Simulation summary

Calculations on IrSF [R3m] with r2SCAN shifted to the HSE06 gap + SOC yield a refractive index perpendicular to the c axis at 589 nm of 3.36 and a RI at 589 nm (along c) of 2.35.
Calculations on C13H13F3O2 [P-1] with r2SCAN+rVV10 yield an effective hole mass at 23 degrees from the direction perpendicular to the a–c plane of 9.3 mₑ, a hole effective mass at 29° from the a axis of 11 mₑ and a mh* (19° from c) of 31 mₑ.
With DFT-r2SCAN, we obtain for ZrIrGa [P-62m] a volume-specific absorption cross-section σ_abs/V of a small sphere in H₂O (400–700 nm) of 9.3 μm²/μm³ and a volume-specific absorption cross-section σ_abs/V of a small sphere in H₂O (700–1350 nm) of 6.7 μm²/μm³.
Calculations on HfPd4Pt4 [I4/mmm] with DFT-r2SCAN yield a Re εr at 633 nm wavelength of -6.0 and an imaginary dielectric function ε2(633 nm) of 23.